First-principles data

When a (100)-oriented MnP-type nickel monosilicide surface [Pnma] (10.2-Å-thick slab) is calculated with vdW-DF-cx, the mean density of states in a window of roughly ±0.2 eV centred on EF is 0.431 states/eV per atom. When TaMoS₄ [Pm] is calculated with LDA, the mean density of states in a window of roughly ±0.2 eV centred on EF is 0.452 states/eV per atom. When tetragonal lanthanum dicarbide [I4/mmm] is calculated with r2SCAN+D3(BJ), the mean density of states in a window of roughly ±0.2 eV centred on EF is 0.314 states/eV per atom and the Fermi velocity averaged over the Fermi surface is 7.744 10⁵ m/s. When the (10-10) surface of Ag2F [P-3m1] (12.5 Å film) is calculated with LDA, the mean density of states in a window of roughly ±0.2 eV centred on EF is 0.112 states/eV per atom. We ran PBEsol on the (100) surface of Hg3In [Pmmn] (11.4 Å film) (remark: doubtful) and found that its mean density of states in a window of roughly ±0.2 eV centred on EF is 0.352 states/eV per atom. We ran LDA on a two-dimensional crystal of CdI2-type iron(II) iodide (1L) and found that its mean density of states in a window of roughly ±0.2 eV centred on EF is 1.264 states/eV per atom, its spin polarization around the Fermi energy is -97.67 % and its maximum spin magnetic moment on a single atom is 3.253 μ_B. We ran PBEsol on a (110)-oriented zinc-blende niobium nitride surface (11.8-Å-thick slab) and found that its mean density of states in a window of roughly ±0.2 eV centred on EF is 0.543 states/eV per atom. We ran LDA (VWN) on a (112̄0)-oriented tantalum nitride surface [P6̄m2] (5.8-Å-thick slab) and found that its mean density of states in a window of roughly ±0.2 eV centred on EF is 0.573 states/eV per atom. When a (100)-oriented CaCo₂P₂ surface [I4/mmm] (3.8-Å-thick slab) is calculated with r2SCAN, the mean density of states in a window of roughly ±0.2 eV centred on EF is 0.596 states/eV per atom, the spin polarization around the Fermi energy is -54.08 % and the maximum spin magnetic moment on a single atom is 0.725 μ_B. We ran PBE on TiAlC₂ [R3̄m] and found that its mean density of states in a window of roughly ±0.2 eV centred on EF is 0.456 states/eV per atom, its Fermi velocity averaged over the Fermi surface is 4.614 10⁵ m/s, its arithmetic mean of the Voigt and Reuss shear moduli is 93.89 GPa, its polycrystalline Young's modulus (Hill) is 245.9 GPa, its C11 is 365.0 GPa and its C12 is 139.0 GPa. When a (101)-oriented fct iron platinum surface (8.7-Å-thick slab) is calculated with PBEsol, the mean density of states in a window of roughly ±0.2 eV centred on EF is 0.933 states/eV per atom, the spin polarization around the Fermi energy is -55.10 % and the maximum spin magnetic moment on a single atom is 2.985 μ_B. We ran PBE on the (010) surface of Mo3WSi8 [Immm] (7.8 Å film) and found that its mean density of states in a window of roughly ±0.2 eV centred on EF is 0.545 states/eV per atom. We ran BLYP on a (110)-oriented ordered Zr₀.₅Ti₀.₅N surface [P4/mmm] (8.8-Å-thick slab) and found that its mean density of states in a window of roughly ±0.2 eV centred on EF is 0.460 states/eV per atom. We ran LDA on a two-dimensional crystal of VPBr [P6₃mc] (number of layers: 4) and found that its mean density of states in a window of roughly ±0.2 eV centred on EF is 1.006 states/eV per atom, its spin polarization around the Fermi energy is -5.42 % and its maximum spin magnetic moment on a single atom is 0.228 μ_B. When a (100)-oriented Co₂NiSi₆ surface [Immm] (3.8-Å-thick slab) is calculated with PBE, the mean density of states in a window of roughly ±0.2 eV centred on EF is 0.525 states/eV per atom. We ran LDA on the (110) surface of TiNiCu [I4mm] (4.3 Å film) and found that its mean density of states in a window of roughly ±0.2 eV centred on EF is 0.881 states/eV per atom.